{"formula": "LaNbSi3", "sg": "P63/mmc", "xc": "r²SCAN", "electronic DOS in a window of about ±0.4 eV centered on the Fermi energy [states/eV per atom]": 0.409}
{"formula": "ScZrRuGa", "sg": "P4mm", "xc": "r²SCAN", "electronic DOS in a window of about ±0.4 eV centered on the Fermi energy [states/eV per atom]": 0.358}
{"formula": "Mg3Hf2", "sg": "R-3m", "case": "substitutional Ti impurity at the Hf site, substituted fraction x = 1/14", "xc": "rMS-RPBEl", "electronic DOS in a window of about ±0.4 eV centered on the Fermi energy [states/eV per atom]": 0.649}
{"formula": "niobium monosulfide", "sg": "P3m1", "case": "substitutional Sn impurity at the Nb site, substituted fraction x = 1/18", "xc": "r2SCAN+D3(BJ)", "electronic DOS in a window of about ±0.4 eV centered on the Fermi energy [states/eV per atom]": 0.588}
{"formula": "Zr4PdAg", "sg": "P4/mmm", "case": "neutral Pd-on-Zr antisite defect (13-fold site), 24-atom simulation cell", "xc": "GGA-PBEsol", "electronic DOS in a window of about ±0.4 eV centered on the Fermi energy [states/eV per atom]": 0.821}
{"formula": "TaPdZn2", "sg": "P4/mmm", "case": "neutral vacancy on the Pd sublattice, 32-atom simulation cell", "xc": "GGA-PBEsol", "electronic DOS in a window of about ±0.4 eV centered on the Fermi energy [states/eV per atom]": 0.456}
{"formula": "W3Ni2N", "sg": "P4132", "case": "neutral Ni vacancy, 24-atom cell", "xc": "HSE", "electronic DOS in a window of about ±0.4 eV centered on the Fermi energy [states/eV per atom]": 0.413}
{"formula": "Ni3AgAl4", "sg": "P4/mmm", "case": "Co substituting for Ni (site 1 of 2), 1 in 12", "xc": "HSE", "electronic DOS in a window of about ±0.4 eV centered on the Fermi energy [states/eV per atom]": 0.291}
{"formula": "Sr2Pt3AgSn4", "sg": "P-4m2", "case": "substitutional Ni impurity at the Pt site (4-fold site), substituted fraction x = 1/12", "xc": "WC", "electronic DOS in a window of about ±0.4 eV centered on the Fermi energy [states/eV per atom]": 0.474}
{"formula": "CV2", "sg": "P-3m1", "case": "substitutional O impurity at the C site, substituted fraction x = 1/9", "xc": "r2SCAN+rVV10", "electronic DOS in a window of about ±0.4 eV centered on the Fermi energy [states/eV per atom]": 0.518}
{"formula": "LuCoH3", "sg": "Cmcm", "case": "neutral vacancy on the Co sublattice, 30-atom simulation cell", "xc": "HISS", "electronic DOS in a window of about ±0.4 eV centered on the Fermi energy [states/eV per atom]": 0.061, "degree of spin polarisation around EF [%]": 39.33, "total spin moment per cell [μ_B]": 7, "highest spin moment of any atom [μ_B]": 1.482}
{"formula": "Ag5Ge2O6", "sg": "P-31m", "case": "neutral Ge-on-Ag antisite defect (10-fold site), 39-atom simulation cell", "xc": "r2SCAN+D3(BJ)-ATM", "electronic DOS in a window of about ±0.4 eV centered on the Fermi energy [states/eV per atom]": 0.159}
{"formula": "HfTiNi2Cu2Ga2", "sg": "P-4m2", "xc": "r2SCAN+SOC", "electronic DOS in a window of about ±0.4 eV centered on the Fermi energy [states/eV per atom]": 0.421}
{"formula": "RuPd8", "sg": "I4/mmm", "xc": "vdW-DF2", "electronic DOS in a window of about ±0.4 eV centered on the Fermi energy [states/eV per atom]": 1.475, "degree of spin polarisation around EF [%]": -6.82, "highest spin moment of any atom [μ_B]": 2.196}
{"formula": "TaSn2S2Se4", "sg": "P3m1", "case": "neutral Se-on-S antisite defect (next to 3 Sn), 36-atom simulation cell", "xc": "HSE06+D3(BJ)", "electronic DOS in a window of about ±0.4 eV centered on the Fermi energy [states/eV per atom]": 0.195}
{"formula": "Ru2Al3", "sg": "I4/mmm", "case": "substitutional Li impurity at the Ru site, Li doping level: 5.56%", "xc": "HSE12", "electronic DOS in a window of about ±0.4 eV centered on the Fermi energy [states/eV per atom]": 0.169}